Simulation summary

HSE06+D3 predicts that C2F4 (P21/c, #14) (at a pressure of 1 GPa) has a lattice constant a of 4.397 angstrom, a b-axis lattice constant of 5.969 angstrom, a lattice constant c of 6.170 angstrom, a mass density of 2.337 g/cm3, a mean nearest-neighbour distance of 1.316 angstrom and a shortest bond length from F to its first coordination sphere of 1.317 angstrom. HISS predicts that MgCuInTeS2 (Cm, #8) has a V/N of 24.6 Å3/atom. DFT-r2SCAN predicts that CdZn2SeTe2 (P2) (+2.4% uniaxial strain along [010], other dimensions held) has an energy relative to the unstrained structure of 4.335 meV per atom and a uniaxial stress (tension positive) of 2.212 GPa. DFT-PBEsol gives Ti6AuAs2 (P-62m) a lowest zone-centre optic mode frequency (negative when imaginary) of 106.7 cm-1, a phonon resistivity ρph perpendicular to c at T = 300 K of 102.0 μΩ·cm, a phonon-limited resistivity along the c axis at 300 K of 22.64 μΩ·cm, a dimensionless electron–phonon coupling λel-ph of 0.309 and an electron MFP at 300 K of 3.951 nm. DFT-PBEsol gives PbGaAlTe4 (P4/nbm, #125) a calculated band gap Eg of 0.18 eV. GW (G0W0 from r²SCAN) gives Rb2ZnO2 (Ibam) (on the lattice of K2ZnO2) a calculated band gap Eg of 4.53 eV. MS-B86bl gives ScPt2Ni (Cmmm) an electronic DOS in a window of about ±0.4 eV centered on the Fermi energy of 0.520 states/eV per atom, a near-EF spin polarization of -45.11 % and a largest atomic spin magnetic moment of 0.570 Bohr magnetons. DFT-r2SCAN predicts that V6CN2 (P-31m, #162) has a mass density of 6.079 g/cm3, a mean nearest-neighbour distance of 1.987 angstrom, a lattice constant a of 4.918 angstrom, a lattice constant c of 4.509 angstrom and an average distance from the V site to its 3 nearest neighbors of 1.993 angstrom. PBEsol+SOC gives Ag4Sn (C2/m, #12) an electronic DOS in a window of about ±0.2 eV centered on the Fermi energy of 0.275 states/eV per atom. HSEsol predicts that zinc-blende Si0.5Ge0.5 (+1% axial strain in the [110] direction) has a calculated band gap Eg of 0.95 eV. Experiment gives Si0.5Ge0.5 (alloy, amorphous) an optical gap of 1.43 eV (film, hydrogenated a-Si,Ge:H, about 50 at.% Ge, magnetron sputtered, Tauc plot). DFT (LDA) gives Fe4Ga3 (I4/mmm, #139) (lattice fixed to that of Fe4Al3) a magnetization M of 1.29 μB per atom. DFT-r2SCAN predicts that NbAl (Pnma, #62) has a mass density of 5.944 g/cm3, a mean nearest-neighbour distance of 2.744 angstrom, a lattice constant a of 5.251 angstrom, a b-axis lattice constant of 4.626 angstrom, a lattice constant c of 5.515 angstrom and a mean bond length at the Nb site for 12-fold coordination of 2.884 angstrom. DFT-HSE06 predicts that MoRuP (P-62m, #189) (lattice fixed to that of ZrRuP) has a calculated band gap Eg of 0.00 eV. Experiment gives unstrained MoRuP (Co2P type, Pnma) a band gap of 0 eV (a metal, no gap). PET-OMAD-S (machine-learned potential) predicts that Sr2CdSi (Amm2, #38) has a bulk modulus B of 32 GPa. DFT-r2SCAN predicts that MnNiSi4 (P4/mmm, #123) (remark: without LO-TO splitting) has a highest-frequency Γ mode without LO–TO splitting of 513 cm-1. DFT-r2SCAN gives Ti3NbCN3 (Pmm2, #25) a dimensionless electron–phonon coupling λel-ph of 0.790 and an electron MFP at 300 K of 3.363 nm.